Calculated properties

* clean a-HfO₂ surface, reaction HfCp(NMe2)3 → Hf(C5H5)(NMe2)2* + NMe2* (HfCp(NMe2)3 = (cyclopentadienyl)tris(dimethylamido)hafnium), 10 Pa gas pressure, 1.19 nm² cell: transition-state theory on r2SCAN+rVV10 (remark: this method missed its lab check on sticking probabilities; one patch of a glass that a learned potential made) lg(k_rev/s⁻¹), T = 250 °C -0.2, log10 of the reaction probability at 250 °C 0.0
* bare Rh(111), reaction MoO2Cl2 → MoO2Cl* + Cl* at a full inhibitor layer of butanethiol (bound by BuSH → C4H9S* + ½ H2; 7.0 per nm²), less one molecule per cell,, 0.99 nm² cell, gas at 10 Pa: transition-state theory on optB88-vdW//r2SCAN+rVV10 (remark: not checked against measurements; its electronic state is in doubt; r2SCAN+rVV10's magnetism here may be an artefact; the product can fall back, so it assumes a further step that takes 1 s; the reference layer relaxed to a lower form; with estimated vibrations) log10 of the net rate per site in s⁻¹ at 250 °C, for this reaction in the absence of competing ones -25.5, log10 of the net rate per site in s⁻¹ at 400 °C, for this reaction in the absence of competing ones -22.7, log10 of the net rate per site in s⁻¹ at 550 °C, for this reaction in the absence of competing ones -21.0